1. MoCr<sub>2</sub>O<sub>9</sub> (#65): DFT (PBE) V/N 13.6 Å^3/atom